## Nb$_{2}$Se$_{3}$ (P2$_{1}$/m, #11), +2.4% uniaxial strain along [100], other dimensions held
GFN1-xTB (tight binding) results
N(E) within ~0.2 eV of E$_{F}$: 0.962 states/eV per atom
E$_{strain}$: 3.877 meV per atom
σ (uniaxial, tension positive): 2.519 GPa

## CrTe2, sheet, +0.8% uniaxial strain along a shortest lattice vector
DFT (r2SCAN) results
work function Φ: 5.45 eV

## LaTi2BiO6 (R32), +0.8% biaxial strain in the (0001) plane
DFT (PBEsol) results
N(E) within ~0.2 eV of E$_{F}$: 0.375 states/eV per atom
E$_{strain}$: 1.026 meV per atom
mean in-plane normal stress in the tension-positive convention: 2.021 GPa

## Pt$_{2}$MnSe$_{3}$ (P$\bar{3}$m1, #164)
DFT (PBE) results
net spin moment: 0.74 μB/atom

## CsRbF2 (P4/mmm)
PET-MAD-S 1.6 (machine-learned potential) results
lowest optical phonon frequency at Γ (imaginary shown as negative): 46.72 cm^-1

## ZnTe, +2% biaxial strain in the (001) plane
HSE06@PBE results
calculated lowest direct bandgap: 1.719 eV
experiment: unstrained ZnTe (F-43m): band gap 2.26 eV (298 K)

## Ti$_{7}$CN$_{6}$ (R$\bar{3}$m, #166), -1.2% uniaxial strain along [1-100]
DFT (PBEsol) results
N(E) within ~0.4 eV of E$_{F}$: 0.374 states/eV per atom
E$_{strain}$: 2.076 meV per atom
σ (uniaxial, tension positive): -5.856 GPa

## MnFeNi$_{6}$ (P4/mmm, #123)
DFT (LDA) results
net spin moment: 1.15 μB/atom